DFT results

Task: estimate the r2SCAN+rVV10 result for the reaction Si-H + H2 → Si-H + H2 of one molecule with one Si-H bond in hydrogenated amorphous silicon nitride (SiN:H) with 20% H (modelled as Si44N62H26) (at one 1.45 Å bond picked as typical, with the attacked Si bonded to 1 H and 3 N, and the leaving H to 1 Si) (remark: this method missed its lab check on reaction energies; the glass is a bond-switching model; an exchange, so it measures only a rearrangement of the glass).
Answer: Gibbs free energy of reaction at 25 °C with the byproduct released to the gas phase and each gas at 1 bar 0.00 eV, Gibbs free energy of reaction at 400 °C with the byproduct released to the gas phase and each gas at 1 bar 0.00 eV and Gibbs free energy of reaction at 900 °C with the byproduct released to the gas phase and each gas at 1 bar 0.00 eV

Q: What does DD-RSH-CAM give for Ta on Al's site in YAG (Y3Al5O12) (Ia-3d) (on the 16a site with 6 O neighbours at a mean 1.92 Å)?
A: The q_max (stable charge states) is 2 e.

Task: estimate the PBEsol at r2SCAN's lattice result for the sodium-boron pair (Na_i–B_Si) in Si (charge 0, C3v symmetry, local vibrational mode: the highest of 2).
Answer: harmonic mode frequency ω (64-site supercell, Brillouin zone sampled at one point) 681 1/cm

Q: What does LDA give for w-GaN:B with B at 16.7% of cation sites ((0001) thin film, in-plane biaxial strain -3%, one Ga40B8N48 quasirandom supercell, homogeneous ferroelectric switching along the path through the planar h-BN-like configuration) (remark: the same calculation in r2SCAN+rVV10 missed its lab check; real films switch at far lower fields)?
A: The intrinsic coercive field for forward switching, from the steepest slope of the energy path is 54.6 MV/cm and the homogeneous-switching coercive field from the path's steepest slope, backward is 52.0 MV/cm.